Simulation summary

* reaction Mo(N(CH3)2)4* → Mo(N(CH3)2)3* + N(CH3)2* on Si-terminated hexagonal MoSi2(10-11): rev-vdW-DF2 (remark: this method puts whole depositions too far uphill) surface reaction energy ΔE, each adsorbate in its own cell -1.49 eV
* InGaZnO₄ (amorphous, low density, 4.75 g/cm³), In atom (with a share of the trapped electrons; neighbours O at 2.15, 2.19 and 2.33 Å; nearest metal In at 2.87 Å; 2.96 Å from the defect) at an O vacancy holding one H (charge -1; as H on metal; the missing O was bonded to 2 In, 1 Ga and 1 Zn; nearest metals Ga at 1.7 Å, Zn at 2.6 Å, In at 2.6 Å, In at 3.0 Å and Zn at 3.4 Å): LAK on r2SCAN geometries (remark: such values missed their lab check, which had only other elements; a learned potential made the glass; it may ionize in a larger cell; metals trap two of the electrons, and in HSE06 such forms are almost never as stable as charge +1; includes a lasting rearrangement of the glass; the sign means little, as η is near 1) nuclear quadrupole interaction constant C_Q(¹¹⁵In) 274 MHz, EFG asymmetry parameter η 0.99
* a-InGaO (In:Ga = 1:2), Ga atom (bonded to 4 O; 2.71 Å from the defect) at interstitial H (charge +1; as a hydroxyl; nearest metals Ga at 2.4 Å, Ga at 2.4 Å, Ga at 2.7 Å, Ga at 2.8 Å and Ga at 3.0 Å): r2SCAN (remark: such values missed their lab check; a learned potential made the glass; includes a lasting rearrangement of the glass) ⁷¹Ga quadrupole coupling C_Q (eQV_zz/h) -12.2 MHz, EFG asymmetry parameter η 0.79
* gas-phase dissociative ionization e⁻ + Zn(NHMe)2 → Zn(NHMe)⁺ + NHMe + 2 e⁻: r2SCAN-D4//ωB97X-D3(BJ) (remark: not checked against measurements; a ground state's spin is unsure) minimum energy thermochemically required for the reaction at 0 K 10.69 eV
* Ru (space group P6₃/mmc), F adatom on the (0001) surface, stepped (01-19), unreconstructed, step type: A (close-packed, square microfacet), step sequence: alternating A/B, avg. terrace width: 10.5 Å, F line density: 1 per 8.1 Å of step, F site: step, bonded neighbors: 1 Ru (step edge): PBEsol vertical distance above the unrelaxed step edge 1.55 Å, in-plane offset Δx from the unrelaxed step edge in the step-down direction 0.91 Å, minimum F-Ru distance 1.89 Å
* WSi2 (space group I4/mmm), Li migration by the vacancy mechanism, on Si's site, paired with a vacancy of Si: r2SCAN (remark: not checked against measurements; activation energies built on it missed their lab check) Em in the (001) plane 0.42 eV, upper bound on the migration barrier for three-dimensional diffusion 2.13 eV, peak energy of the highest impurity–vacancy exchange step, measured from the most strongly bound impurity–vacancy pair 0.27 eV
* alpha-quartz SiO₂, As–Al complex (AsSi–AlSi), charge -1, spin 1/2, about C1 symmetry, nucleus: O with 1 As at 1.69 Å and 1 Al at 1.75 Å, 1.69 Å from the atom with the most spin: r2SCAN on HSE06 geometries (remark: this charge is never the stable one; in a test radical the isotropic part was over 25% off the all-electron value) ¹⁷O isotropic hyperfine coupling constant -20.5 MHz, A_dip(¹⁷O) (A∥ = A_iso + 2A_dip) -11.7 MHz
* fcc Cu(111) with a Cl coverage of 4.5 atoms/nm², randomly deposited and annealed, configurational average (2 samples), supercell area A = 89 Å²: LAK + Boltzmann transport (remark: the same calculation in r2SCAN missed its lab check) 1 - p (0 for a specular surface) 0.584, Δρ·d per surface, thick-film limit 6.86 μΩ cm nm
* reaction Al(iPr-amd)I2* → Al(iPr-amd)I* + I* on Al-terminated θ-CuAl2(001), iPr-amd: N,N'-diisopropylacetamidinate: harmonic transition-state theory on RPBE//rev-vdW-DF2 log10(k_rev/s⁻¹) at 300 °C, per site at unit coverages 5.8, log10 of the reactive uptake coefficient per gas-surface collision at T = 300 °C -19.3
* solid Al2(NMe2)4(Me)2, hypothetical molecular crystal built by substitution in the Ga analogue's structure, P21/c, 4 f.u. in the primitive cell, crystallographic disorder replaced by an ordered arrangement: rev-vdW-DF2 D_calc 1.087 g/cm^3, unit cell dimension along the unique axis 15.118 Å
* 4H-SiC (space group P6₃mc), Cl interstitial (Clᵢ): DD-RSH-CAM (remark: a lower state may be missing; a charge may not be stable; this method missed its lab check on levels) PL FWHM (300 K, hole capture, initial charge -1) 0.43 eV
* H/Al(110) with 6.7 H atoms nm⁻² adsorbed on the originally clean surface, reaction H(g) → H(surface), A = 0.90 nm² per surface cell: RPBE//r2SCAN+rVV10 (remark: r2SCAN+rVV10 missed its lab check; a rebuilt layer, which a real surface needn't reach) mean reaction energy between zero coverage and this coverage -2.19 eV
* amorphous In-Ga-Zn oxide (In:Ga:Zn = 1:1:4), O atom (bonded to 2 Ga and 2 Zn; 2.60 Å from the defect) at an O vacancy holding one H (charge -1; as H on metal; the missing O was bonded to 1 In, 1 Ga and 2 Zn; nearest metals Zn at 1.6 Å, In at 1.6 Å, Zn at 2.1 Å, Zn at 2.4 Å and Ga at 2.9 Å): r2SCAN (remark: such values missed their lab check; a learned potential made the glass; it may ionize in a larger cell; metals trap two of the electrons, and in HSE06 such forms are almost never as stable as charge +1) oxygen-17 quadrupolar coupling C_Q 3.32 MHz, EFG asymmetry parameter η 0.62
* Mo(NH)(OH)Cl_ads → Mo(OH)Cl_ads + NH_ads on Mo₂N(001) (β phase, Mo/N surface termination): harmonic transition-state theory on r2SCAN+rVV10//rev-vdW-DF2 (remark: the same calculation in rev-vdW-DF2 missed its lab check on barriers; a much lower path may exist) log10(kf/s⁻¹) at 200 °C -1.3, log10(kf/s⁻¹) at 300 °C 1.1, log10(kf/s⁻¹) at 400 °C 2.8, log10(k_rev/s⁻¹) at 300 °C, per site at unit coverages 3.1
* NiAl (CsCl prototype), Σ3 (111)[1-10] symmetric tilt grain boundary, S on Ni site, area per solute atom of 0.57 nm²: r2SCAN (remark: not checked against measurements) Rice-Wang change in cleavage work per impurity atom (negative when embrittling), impurity at its minimum-energy site on either cleaved surface -3.38 eV, change in ideal work of separation per area, solute in its most stable free-surface site on either side -0.95 J/m2, solute segregation energy to the free surface of NiAl, substitutional bulk reference, most favourable site on either fracture surface (negative favours segregation) -4.94 eV
* loss of one H from AlH₂(N(CH₃)₃)* to form AlH(N(CH₃)₃)* and H* on iridium (111): r2SCAN+rVV10//rev-vdW-DF2 (remark: this method puts whole depositions too far uphill; a bond is so stretched that an adsorbate may be little more than its pieces) surface reaction energy ΔE, each adsorbate in its own cell 0.01 eV
* β-Si3N4(0001) with 6.0 NH2 and 6.0 NH per nm², Al atom (bonded to 3 N, and to N of the surface) of intact adsorbed Al(NMe2)3, coverage 0.67 per nm²: PBEsol ΔSCF on r2SCAN+rVV10 geometries (remark: not checked against measurements) core-level Al 2p3/2 binding-energy shift (relative to Al bonded to 3 N in gaseous Al(NMe2)3) -2.07 eV
* a-InZnO (In:Zn = 1:1), Zn atom (bonded to 4 O; 3.87 Å from the defect) at interstitial H (charge +1; as a hydroxyl; nearest metals Zn at 2.4 Å, In at 2.5 Å, Zn at 2.6 Å, In at 2.7 Å and Zn at 2.7 Å): r2SCAN (remark: not checked against measurements; a learned potential made the glass; includes a lasting rearrangement of the glass; without the cell's charged background, about 0.2 eV higher per unit of positive charge; with the core hole its sign may differ) Zn 1s binding energy shift in the initial-state approximation, relative to the Zn mean in the pristine film 0.01 eV, initial-state chemical shift of the Zn 1s XPS binding energy from the same atom's defect-free value -0.05 eV
* bare Mo(110), Mo atom (in C5MoO5; bonded to 5 C, and to 2 Mo of the surface) of the adsorbed product of the step Mo(CO)6 → Mo(CO)5* + CO*, coverage 0.89 per nm²: PBEsol ΔSCF on r2SCAN+rVV10 geometries (remark: its lab check passed, but had no case like this; the product may have lower forms; less sure for a transition metal in a compound) Mo 3d5/2 BE (vs. EF, one-point calibration to experiment) 227.76 eV, Mo 3d5/2 CLS relative to the substrate component -0.14 eV
* one Hf atom on free-standing graphene with a four-atom hole (one C and its three neighbours) whose 6 rim atoms each carry one H: RPBE on r2SCAN+rVV10 geometries (remark: not checked against measurements; assumes that the spin changes freely; leaving the opening costs more) barrier to cross the sheet from its landing position 0.37 eV
* gas-phase dissociation BCl2(OMe) → BCl2 + OCH3: r2SCAN-D4//ωB97X-D3(BJ) (remark: not checked against measurements) energy required to break the bond at T = 0 K 5.44 eV
* the aqueous cleavage of the Si-F bond of Si(OSiH3)2(OH)-F (a cluster model of fluorinated SiO2) by acid hydrolysis with H3O⁺, 3 further explicit waters, etchant at 1 mol/L, associative path: r2SCAN-D4/SMD//B3LYP-D4 (remark: this method missed its lab check; the change with temperature is unreliable; probably too high, as the hydronium must stay beside the bond) log10 of the per-bond transition state theory rate in s⁻¹ at 80 °C in 1 M etchant -1.5, log10 of the per-bond transition state theory rate in s⁻¹ at 160 °C in 1 M etchant -0.5
* the gas-phase reaction CuCl(PMe3) → CuCl + PMe3: a collision-limit estimate on ωB97M(2)//PBE0-D3(BJ) (remark: not checked against measurements) upper limit of log10 k∞ (k∞ in s⁻¹) at 200 °C -8.9, upper limit of log10 k∞ (k∞ in s⁻¹) at 300 °C -4.3, upper limit of log10 k∞ (k∞ in s⁻¹) at 400 °C -1.0
* N_O defect in a-In-Ga-Zn-O with a cation ratio of In:Ga:Zn = 5:1:3, four-coordinate oxygen site, bonds of 2.07, 2.23 and 2.34 Å to In and 2.15 Å to Zn before the defect is introduced: r2SCAN (remark: a learned potential made the glass; not checked against measurements, and a related check on crystals missed; a single hole may be bound too weakly; one site in one model; may include the glass's own relaxation; in a larger cell the conduction band may take its electrons) effective U of the defect 0.70 eV